Calculated properties

formula, system, method, remark, result
"hydroxylated α-cristobalite SiO2(101) (single silanols, 4.9 OH/nm²)", "B atom (in a molecule with no bond to the surface; bonded to 3 O) of intact adsorbed B(OMe)3, coverage 0.61 per nm²", r2SCAN ΔSCF on r2SCAN+rVV10 geometries, not checked against measurements, core-level B 1s binding-energy shift (relative to B bonded to 3 O in gaseous B(OMe)3) 0.81 eV; initial-state part of the B 1s shift (relative to B bonded to 3 O in gaseous B(OMe)3) 1.55 eV; final-state (screening) part of the B 1s shift (relative to B bonded to 3 O in gaseous B(OMe)3) -0.74 eV
bare monoclinic HfO2(-111), "reaction SiH3(NSi2H6) → SiH3* + NSi2H6* (dissociative adsorption), 1.31 nm² cell", RPBE//r2SCAN+rVV10, not checked against measurements, E_ads before reaction (negative = bound) 0.26 eV; final-state energy referenced to the separated reactants -0.37 eV